crystal & system & theory & remark & energy of the +1/-1 charge transition level above the valence-band maximum of germanium [eV] \\
\hline
H interstitial near the Ge(001) interface with GeO2 & within amorphous GeO2, 0.8 Å off interface 1, attached to 1 O in charge state q = +1, to 1 O in charge state q = -1 & r²SCAN & one site in one model; one charge is only metastable; includes a wider rearrangement of the stack; the H stays a proton, with its electrons on the stack's own atoms; the same calculation in HSE06 missed its lab check & 0.33 \\